Q: What does r²SCAN+U give for Tl2ZnVF6 (Fm-3m, #225)?
A: The average Tl Bader charge is 0.88 e, the average Zn Bader charge is 1.53 e, the average V Bader charge is 1.62 e and the average F Bader charge is -0.82 e.

Q: What does r2SCAN give for ordered Hf0.25Ti0.75Si (Pm, #6)?
A: The average Hf Bader charge is 1.36 e, the average Ti Bader charge is 1.25 e and the average Si Bader charge is -1.28 e.